With DFT-LDA, we obtain for Y2ScAlN4 (R-3m) (+0.5% biaxial strain in the (10-10) plane) a strain energy per atom of 0.714 meV per atom and an average in-plane stress (tensile positive) of 1.941 GPa.

With LAK, we obtain for PbSn4Se5 (I4/mmm) (+2.4% uniaxial strain along [100]) a strain energy per atom of 3.050 meV per atom and an axial stress under uniaxial loading (tensile positive) of 1.357 GPa.